Computed values

Task: estimate the r²SCAN result for Ta on the Y site (TaY) in tetragonal Al4Pt3IrY2 (P-4m2) (1 out of 8) (remark: doubtful: the result may have an error that comes from the set-up or the analysis).
Answer: average distance from the dopant site to its 16 nearest neighbors 3.232 Å

Task: estimate the GGA-PBEsol result for La on the Y site (LaY) in orthorhombic NiPt3Y2Ge4 (C222) (1 out of 6).
Answer: average distance from the dopant site to its 16 nearest neighbors 3.264 Å and relative change in mean atomic volume 1.504 %

Q: What does r²SCAN give for As on the Ti site (AsTi) in cubic Laves phase Co2Ti (1 out of 8) (remark: doubtful: the cells may be in different spin or electronic states, so their differences needn't come from the stated change)?
A: The average distance from the dopant site to its 16 nearest neighbors is 2.808 Å.